Calculated properties

formula, space group, system, method, remark, result
SbGa₄PAs₄, R3m, -, GFN1-xTB (tight binding), -, volume 24.7 Å³ per atom
Ga5NPAs3, P1, P1 order with 40% unlike pairs, HSE06 hybrid DFT, -, density 5.241 g/cm³; mean distance to the nearest neighbour 2.240 Å; lattice constant a 6.602 Å; lattice constant b 7.659 Å; lattice constant c 8.480 Å
FeMn₃Ni₃, R3m, under uniaxial strain of +1.6% in the [0001] direction, DFT-LDA, -, density of states within about 0.2 eV of the Fermi level 1.538 states/eV per atom
PtAu₂Fe₄, Cmmm, -, MACE-MPA-0 (machine-learned potential), without LO-TO splitting, highest zone-center phonon frequency 232 cm⁻¹
Sr₆In₂O, Fm3̄m, -, r2SCAN meta-GGA, -, formation energy -0.90 eV per atom
CoNiSn₆, R3̄, -, r2SCAN meta-GGA, -, volume 22.7 Å³ per atom
Sr₂Mg₂ZnHg₃Si₄, Cm, -, r2SCAN meta-GGA, -, elastic Debye temperature 231.9 K
Cu2GaAlO4, P-3m1, -0.8% biaxial strain in the (0001) plane, revTPSS, doubtful, hole mass (harmonic mean over directions) 2.568 m_e